When SmCrS3 in Pnma is calculated with HSE06 (remark: 4f levels left out), the calculated electronic band gap is 1.06 eV. We ran r²SCANh on MnLiSb in P4/nmm and found that its calculated electronic band gap is 1.18 eV. When montroseite VO2H is calculated with r²SCAN+U, the calculated electronic band gap is 0.81 eV. We ran HSE06 on TcSrO3 in I4/mcm and found that its calculated electronic band gap is 2.52 eV. When Ba3Ir2O9 in R-3m is calculated with HSE06, the calculated electronic band gap is 1.97 eV. We ran G0W0 with spin-orbit coupling on BiAlO3 in Pcca and found that its calculated electronic band gap is 3.87 eV. We ran HSE06 on PtRuP4 in P21 and found that its calculated electronic band gap is 1.04 eV. When AlMnSi2 in P42/mnm is calculated with r2SCAN, the calculated electronic band gap is 0.21 eV. When Ni3WP4 in Pmmn (spin polarization neglected) is calculated with r²SCAN+rVV10, the calculated electronic band gap is 0.00 eV. When VO5P in Cmcm is calculated with r²SCANh, the calculated electronic band gap is 1.55 eV. We ran HSE06 on KFr2Sb in F-43m and found that its calculated electronic band gap is 0.95 eV. When Li2Mg6FeGaO14C2 in Pc is calculated with r²SCAN+U, the calculated electronic band gap is 2.04 eV. We ran GW (G0W0 from r²SCAN) on Cs5Li3Al6TiF30 in Cm and found that its calculated electronic band gap is 9.93 eV. We ran r2SCAN on TaTc3O12 in Im-3m and found that its calculated electronic band gap is 0.00 eV. When Al2Te5 in C2/m is calculated with r²SCAN+rVV10, the calculated electronic band gap is 1.17 eV. We ran PBEsol on Ti5Ba2O9 in P4/mmm and found that its calculated electronic band gap is 0.00 eV. When ZrSe2S in P21/m is calculated with HSE06, the calculated electronic band gap is 1.27 eV. We ran HSE06 on BiGeSbO6 in P312 and found that its calculated electronic band gap is 3.74 eV. We ran HSE06 on Li2Fe2Ru2O9 in P-3c1 and found that its calculated electronic band gap is 2.19 eV. When Cu2SrO3 in Cmmm is calculated with r²SCAN+U, the calculated electronic band gap is 1.68 eV. When Cu2Zn2O3 in P63/mmc is calculated with r2SCAN, the calculated electronic band gap is 0.00 eV. We ran r2SCAN on IrZn4C3 in P-1 and found that its calculated electronic band gap is 0.00 eV. When Ba4As2Te in Cc is calculated with HSE06, the calculated electronic band gap is 1.76 eV. When P3NO9 in Cc is calculated with evGW0, the calculated electronic band gap is 6.35 eV. We ran HSE06 on Ag3K3As2 in R-3m and found that its calculated electronic band gap is 1.63 eV. We ran HSE06 on B2O3-II and found that its calculated electronic band gap is 10.73 eV. In experiments on B2O3 (amorphous), the optical gap is 7.2 eV (UV absorption edge). When Ti2MnO6 in P42/mnm is calculated with HSE06, the calculated electronic band gap is 2.37 eV. We ran r²SCAN+U+rVV10 on CoBiGeO5 in P-1 and found that its calculated electronic band gap is 2.60 eV. We ran HSE06+D3 on MoV2O7 in P-1 and found that its calculated electronic band gap is 2.14 eV. We ran HSE06 with spin-orbit coupling on CuAlSn2As4 in I-4 and found that its calculated electronic band gap is 0.51 eV. When CaBr2O6 in P-3 is calculated with HSE06, the calculated electronic band gap is 6.14 eV. When UPaLiO6 in P321 is calculated with r2SCAN, the calculated electronic band gap is 1.91 eV.